formula	theory	remark	binding energy of the free neutral atom to the sheet (positive if bound) [eV]
adsorbed Au atom on an isolated MoS2 monolayer (2H polytype) with both in-plane lattice constants expanded by 2%	HSE06	not checked against measurements	0.46
Br adatom on free-standing monolayer h-BN	r2SCAN+rVV10	not checked against measurements	0.53
Co adatom on free-standing monolayer 2H-WSe2	r2SCAN+rVV10	not checked against measurements	1.72
Br adatom on free-standing monolayer 2H-WS2	r2SCAN+rVV10	not checked against measurements	0.69
Cu adatom on free-standing monolayer 2H-MoTe2	HSE06	the same atoms are lower as another defect; not checked against measurements	1.05
O adatom on freestanding monolayer buckled arsenene	rev-vdW-DF2	depends on the cell's size; not checked against measurements	4.38
interstitial Se inside the layer in free-standing monolayer 2H-MoSe2	HSE06	the same atoms are lower as another defect; not checked against measurements	-3.18
single P atom adsorbed on suspended single-layer black phosphorus	r2SCAN+rVV10	not checked against measurements	1.95
Ni adatom on a freestanding 1T-phase HfS2 monolayer	HSE06	not checked against measurements	2.91
intralayer interstitial C in free-standing monolayer SnS2 (1T phase)	HSE06	depends on the cell's size; the same atoms are lower as another defect; not checked against measurements	3.82
free-standing InSe monolayer with an Al adatom	r2SCAN+rVV10	depends on the cell's size; the same atoms are lower as another defect; not checked against measurements	1.28